Computed values

harmonic transition-state theory on optB88-vdW//rev-vdW-DF2 predicts that the reaction O2* → 2 O* on Ru(0001) precovered with 2.0 tmm per nm² (1.02 nm² cell, tmm: trimethylenemethane) (remark: the same calculation in rev-vdW-DF2 missed its lab check on clean surfaces' barriers; any barrier to entering the layer is left out; no saddle, as the path falls straight to the products) has a log10 of the reactive sticking probability at 300 °C, assuming no blocking by the layer of 0.0.

harmonic transition-state theory on optB88-vdW//rev-vdW-DF2 gives the reaction Mo(CH2CHCH2)Cp(CO)2* → Mo(cyclo[CCHCHCHCH])(CH2CHCH2)(CO)2* + H* on Mo(110) precovered with 11.4 H per nm² (1.75 nm² surface supercell) (remark: the same calculation in rev-vdW-DF2 missed its lab check on clean surfaces' barriers; may be too fast, as any rise to the separated fragments isn't counted) a log10 of the reactive sticking probability at 300 °C, assuming no blocking by the layer of 0.0.